First-principles data

crystal & space group & functional & result \\
\hline
Sc1 Se2 & C2/m, monoclinic & r2SCAN & incompressibility 68 GPa \\
K1 Nb1 S2 & R3m, rhombohedral & r2SCAN+rVV10 & shear modulus 51 GPa; Young's modulus 127 GPa \\